First-principles data

1. Al₃CrV₂O₁₂ (C2/m, No. 12): DFT-r2SCAN (remark: the magnetic order is undecided) net spin moment 0.06 μB per atom
2. SrNi₂GeP (P4/nmm, No. 129): DFT-PBEsol net spin moment 0.00 μB per atom
3. CrRh₂VO₆ (R3, No. 146): DFT-r2SCAN formation energy -1.72 eV/atom
4. Bi8B27O36F9 (P1), no spin: r2SCAN+rVV10 formation energy -2.34 eV/atom
5. Ba₂Hf₂O₅Cl₂ (I4/mmm, No. 139): optB86b-vdW mass density 6.09 g/cm3, energy relative to competing phases 126 meV atom⁻¹
6. ZrMn2Si2 (I4/mmm): DFT-r2SCAN formation energy -0.62 eV/atom
7. Co3CuBe2Si2 (P-4m2): DFT-r2SCAN bulk elastic modulus 205 GPa
8. PdAg (Fd3̄m, No. 227): DFT-r2SCAN net spin moment 0.00 μB per atom